Computed values

H2MnOCl2 (Pnma), N substituting for O, 1 in 8 by r²SCAN+rVV10 → net μ$_{spin}$ per cell 39 Bohr magnetons, largest on-site spin moment 4.345 Bohr magnetons
HfSn$_2$S$_2$Se$_4$ (C2/m, No. 12) by r²SCAN+D3(BJ) → ΔE$_f$ -0.82 eV/atom
Ir$_2$Pt, slab model of the (010) surface, thickness t ≈ 12 Å by TM → density of states within about 0.2 eV of the Fermi energy 1.076 states/eV per atom
Pd$_7$Cu (Fm$\bar{3}$m, No. 225) by optB88-vdW (remark: doubtful) → density of states within about 0.4 eV of the Fermi energy 1.387 states/eV per atom
Ag$_3$Al$_4$ (R$\bar{3}$m, No. 166) by TASK → calculated band gap 0.00 eV
Nb2CuCS2 (P3m1) by DFT-PBEsol → lattice parameter a 3.317 Å, c-axis lattice parameter 8.982 Å, volumetric mass density 6.316 g/cm³, mean nearest-neighbour (NN) spacing 2.210 Å, shortest interatomic contact 2.168 Å
VPtGa (I4mm, No. 107), point defect Pt$_\text{Ga}^{0}$, 27-atom cell, μ$_i$ = μ$_i$(pure element) by DFT-PBEsol → ΔE$_f$ -0.52 eV
TaMoS$_4$ (R3m, No. 160) by rVV10 → density of states within about 0.4 eV of the Fermi energy 0.358 states/eV per atom
Sr$_6$GeO$_8$ (Fm$\bar{3}$m, No. 225) by MACE-MPA-0 (machine-learned potential) → B$_0$ 87 GPa
orthorhombic BaCu$_2$S$_2$, (001) face, thickness t = 15.3 Å by DFT (r2SCAN) → mean nearest-neighbour (NN) spacing 2.433 Å, slab thickness between the outermost nuclei 13.69 Å, shortest interatomic contact 2.216 Å
Sc$_2$RuAgC (P4/mmm, No. 123), point defect B$_\text{C}$, 1 out of 6 by r²SCAN+rVV10 → ΔE$_{sub}$ 1.07 eV
Ni2CuIn2 (P-3m1), (10-10) surface, 14.3 Å film by hybrid DFT (HSE06) (remark: doubtful: it includes the strain energy of another functional's geometry) → surface energy per unit area 1.47 J m-2